reaction Ta((CH3)3CN)(HN(CH3)2)(N(CH3)2)(NH)* → Ta((CH3)3CN)(N(CH3)2)(NH)* + HN(CH3)2* on N-terminated ε-TaN(10-11) by RPBE//rev-vdW-DF2 (remark: only an estimate, as no saddle converged) → forward activation barrier from the adsorbed reactant 0.52 eV